First-principles data

Calculations on orthorhombic Cl1 Cu1 Hg1 Se1 (space group No. 55) with r2SCAN yield an enthalpy of formation of -0.47 eV per atom.
With r2SCAN, we obtain for NbRhGe (space group F-43m) an electron effective mass m* of 0.25 m₀.
With r²SCAN+U+rVV10 shifted to the HSE06 gap, we obtain for monoclinic Cl6 Cu1 K1 V1 (space group No. 5) a theoretical offset of the absorption onset above the band gap of 0.11 eV, an absorption threshold for vertical transitions at α = 10 μm⁻¹ of 3.66 eV, a direct absorption coefficient at 589 nm of 0.00 per μm and an ideal solar cell efficiency for a 0.5 μm thick absorber with direct absorption only of 9.9 %.
With r2SCAN, we obtain for tetragonal Ge2 La2 Sc1 (space group No. 127) a Sc quadrupolar coupling magnitude of 16.6 MHz, a highest nuclear quadrupole resonance frequency of scandium of 3.55 MHz, a zz component of the Ge electric-field-gradient tensor in its principal axis system of 10.0 ×10²¹ V/m², a quadrupole asymmetry parameter for germanium of 0.35, a Ge quadrupolar coupling magnitude of 47.5 MHz and a highest nuclear quadrupole resonance frequency of germanium of 7.84 MHz.
Calculations on Ge(SeO3)2 (space group P21/c) with r2SCAN yield an elastic tensor component C46 of 8.1 GPa.
With r2SCAN, we obtain for LaPdZnAl2 (space group Imm2) a density of states at the Fermi level of 0.55 per eV per atom.
Calculations on hexagonal As1 La1 Rh1 (space group No. 194) with r2SCAN yield a zz component of the Rh electric-field-gradient tensor in its principal axis system of 10.9 ×10²¹ V/m², a quadrupole asymmetry parameter for rhodium of 0.00, a zz component of the As electric-field-gradient tensor in its principal axis system of -3.18 ×10²¹ V/m², a quadrupole asymmetry parameter for arsenic of 0.00, an As quadrupolar coupling magnitude of 23.9 MHz and a highest nuclear quadrupole resonance frequency of arsenic of 12.0 MHz.
With r2SCAN, we obtain for tetragonal Pd4 Pt5 Sc4 (space group No. 87) a bulk resistivity times mean free path along the axis where the product is largest of 21.8 ×10⁻¹⁶ Ω m².
Calculations on La2PtAu3Zn4 (space group P-4m2) with r2SCAN yield an interband ε2 at 3 eV of 6.0 and an interband ε2 at 5 eV of 6.6.
Calculations on tetragonal Al1 La2 Ni4 Sn3 (space group No. 115) with r2SCAN yield a minimum nickel–aluminum bond distance d_min of 2.54 Å, a minimum nickel–tin bond distance d_min of 2.54 Å and a minimum lanthanum–tin bond distance d_min of 3.34 Å.
Calculations on triclinic Ga1 In1 S3 (space group No. 1) with r²SCAN+rVV10 yield a DOS effective mass m*_DOS (holes) of 5.4 m₀, a VB effective density of states at 300 K of 3.1e+20 cm⁻³ and an energy offset between the first and second valence bands of 0.02 eV.
With r²SCAN shifted to the HSE06 gap, we obtain for monoclinic B1 Cu3 O5 (space group No. 14) a long-wavelength refractive index of 3.27, an ε∞ of 10.7, a refractive index at a wavelength of 589 nm of 2.19, a long-wavelength Δn of 1.151, a birefringence value (Δn) at λ = 589 nm of 1.521 and an absorption threshold for vertical transitions at α = 1 μm⁻¹ of 1.15 eV.
With r2SCAN, we obtain for Ni4PdIn (space group F-43m) a L* of 82, a CIELAB a* of 0.00, a b* value of 3 and a CIE 1976 a,b chroma of 3.
Calculations on Mn2Rh3Pt3 (space group Pmmm) with r2SCAN yield a minimum rhodium–platinum bond distance d_min of 2.70 Å and a minimum manganese–rhodium bond distance d_min of 2.71 Å.
With r2SCAN, we obtain for tetragonal F5 Fr2 Nb1 O1 (space group No. 107) an average partial charge on francium by Bader partitioning of 0.95 e, an average partial charge on niobium by Bader partitioning of 2.97 e, an average partial charge on oxygen by Bader partitioning of -1.08 e and an average partial charge on fluorine by Bader partitioning of -0.76 e.
With r2SCAN, we obtain for orthorhombic La2 Mg1 Se5 Zn1 (space group No. 36) an energy offset between the first and second valence bands of 0.04 eV.
Calculations on trigonal I6 In1 Sc1 Sn1 (space group No. 149) with r²SCAN+rVV10 shifted to the HSE06 gap yield a long-wavelength refractive index of 2.40, an ε∞ of 5.77, a refractive index at a wavelength of 589 nm of 2.69, a long-wavelength Δn of 0.085, a birefringence value (Δn) at λ = 589 nm of 0.169 and an absorption threshold for vertical transitions at α = 1 μm⁻¹ of 2.53 eV.
With r²SCAN+U, we obtain for monoclinic In1 O6 V2 (space group No. 5) a VBM offset between the two spin channels of 1.39 eV and a CBM offset between the two spin channels of 0.18 eV.
Calculations on TiCuAs2 (space group P4/nmm) with r2SCAN yield a modulus of rigidity of 50.4 GPa, a Young's modulus of 132 GPa, a transverse contraction ratio of 0.31, a ρ_calc of 6.97 g cm⁻³, a modulus of hydrostatic compression of 115 GPa and an elastic anisotropy index Aᵁ of 0.07.
With r2SCAN, we obtain for monoclinic C3 Hf2 Nb4 P3 (space group No. 15) an atomic volume of 14.1 Å³/atom.
Calculations on tetragonal As2 Ca1 Pd2 (space group No. 123) with r2SCAN yield an interband ε2 at 3 eV of 8.6 and an interband ε2 at 5 eV of 6.6.
With r2SCAN, we obtain for tetragonal Ni2 Pd1 Rh1 Si2 (space group No. 99) a zz component of the Ni electric-field-gradient tensor in its principal axis system of 2.04 ×10²¹ V/m², a quadrupole asymmetry parameter for nickel of 0.37, a Ni quadrupolar coupling magnitude of 7.98 MHz, a highest nuclear quadrupole resonance frequency of nickel of 4.08 MHz, a zz component of the Rh electric-field-gradient tensor in its principal axis system of -4.43 ×10²¹ V/m² and a quadrupole asymmetry parameter for rhodium of 0.00.
With r2SCAN, we obtain for cubic Be26 Ce1 La1 (space group No. 209) a theoretical energy gap of 0.00 eV.
With r2SCAN, we obtain for triclinic B4 O11 Sc2 Sr2 (space group No. 2) an elastic tensor component C11 of 272 GPa, an elastic tensor component C12 of 78.9 GPa, an elastic tensor component C13 of 90.9 GPa, an elastic tensor component C22 of 226 GPa, an elastic tensor component C23 of 74.4 GPa and an elastic tensor component C33 of 146 GPa.